At the r²SCAN+U level, AcNiPuO$_6$ (actinium nickel plutonium oxide) (space group P312, trigonal) shows an electron density of states mass of 18 m_e, an effective density of conduction states at 300 K of 1.9e+21 per cm³, a distance to the next conduction band of its spin of 0.00 eV, a hole mass of 4.8 m_e, a hole density of states mass of 7.4 m_e and an effective density of valence states at 300 K of 5e+20 per cm³.
At the r²SCAN+rVV10 level, Bi$_2$O$_{21}$S$_6$ (space group P$\bar{1}$, triclinic) shows an electron density of states mass of 3.3 m_e, an effective density of conduction states at 300 K of 1.5e+20 per cm³, a distance to the next conduction band of 0.00 eV, a hole mass of 31 m_e, a hole density of states mass of 15 m_e and an effective density of valence states at 300 K of 1.4e+21 per cm³.
At the r²SCAN+rVV10 level, C$_{22}$H$_{16}$Cl$_2$N$_6$O$_4$ (space group P$\bar{1}$, triclinic) shows an electron density of states mass of 11 m_e, an effective density of conduction states at 300 K of 9e+20 per cm³, a distance to the next conduction band of 1.31 eV, a hole mass of 20 m_e, a hole density of states mass of 11 m_e and an effective density of valence states at 300 K of 9.7e+20 per cm³.
According to DFT (r2SCAN), NO$_3$Tl-II has an electron density of states mass of 5.4 m_e, an effective density of conduction states at 300 K of 3.1e+20 per cm³, a distance to the next conduction band of 0.00 eV, a hole mass of 17 m_e, a hole density of states mass of 17 m_e and an effective density of valence states at 300 K of 1.7e+21 per cm³.
According to r²SCAN+U+rVV10, Co$_4$(C$_2$O$_4$)(PO$_4$)$_2$·2H$_2$O (space group P2$_1$/c, monoclinic) has an electron density of states mass of 9.7 m_e, an effective density of conduction states at 300 K of 7.6e+20 per cm³, a distance to the next conduction band of its spin of 0.00 eV, a hole mass of 11 m_e, a hole density of states mass of 9.7 m_e and an effective density of valence states at 300 K of 7.6e+20 per cm³.
According to r²SCAN+U, FrMnVF$_6$ (francium manganese vanadium fluoride) (space group Imma, orthorhombic) has an electron density of states mass of 26 m_e, an effective density of conduction states at 300 K of 3.4e+21 per cm³, a distance to the next conduction band of its spin of 1.22 eV, a hole mass of 7.4 m_e, a hole density of states mass of 12 m_e and an effective density of valence states at 300 K of 1.1e+21 per cm³.
At the DFT (r2SCAN) level, LiBa$_3$TaO$_6$ (lithium barium tantalum oxide) (space group R$\bar{3}$c, rhombohedral) shows an electron density of states mass of 2.2 m_e, an effective density of conduction states at 300 K of 8.3e+19 per cm³, a distance to the next conduction band of 0.44 eV, a hole mass of 4.3 m_e, a hole density of states mass of 11 m_e and an effective density of valence states at 300 K of 9.6e+20 per cm³.
According to DFT (r2SCAN), CsSr$_2$NpO$_5$ (cesium strontium neptunium oxide) (space group Immm, orthorhombic) has an electron density of states mass of 19 m_e, an effective density of conduction states at 300 K of 2.1e+21 per cm³, a distance to the next conduction band of its spin of 0.00 eV, a hole density of states mass of 19 m_e, an effective density of valence states at 300 K of 2.1e+21 per cm³ and a distance to the next valence band of its spin of 0.47 eV.
According to r²SCAN+rVV10, Rb2PtCl4 (space group P4/mmm) has an electron density of states mass of 1.5 m_e, an effective density of conduction states at 300 K of 4.4e+19 per cm³, a distance to the next conduction band of 3.27 eV, a hole mass of 9.3 m_e, a hole density of states mass of 15 m_e and an effective density of valence states at 300 K of 1.4e+21 per cm³.
At the r²SCAN+rVV10 level, KErIn$_2$I$_6$ (potassium erbium indium iodide) (space group R3, rhombohedral) shows an electron density of states mass of 4.6 m_e, an effective density of conduction states at 300 K of 2.5e+20 per cm³, a distance to the next conduction band of 0.00 eV, a hole mass of 1.2 m_e, a hole density of states mass of 1.3 m_e and an effective density of valence states at 300 K of 3.6e+19 per cm³.
At the r²SCAN+rVV10 level, Ba$_5$Bi$_2$O$_2$ (barium bismuth oxide) (space group P4/mmm, tetragonal) shows an electron density of states mass of 0.28 m_e, an effective density of conduction states at 300 K of 3.7e+18 per cm³, a distance to the next conduction band of 0.57 eV, a hole mass of 0.29 m_e, a hole density of states mass of 0.51 m_e and an effective density of valence states at 300 K of 9e+18 per cm³.
According to DFT (r2SCAN), AsAuF$_6$ (space group Ia$\bar{3}$, cubic) has an electron density of states mass of 0.50 m_e, an effective density of conduction states at 300 K of 8.9e+18 per cm³, a distance to the next conduction band of 2.17 eV, a hole mass of 11 m_e, a hole density of states mass of 22 m_e and an effective density of valence states at 300 K of 2.6e+21 per cm³.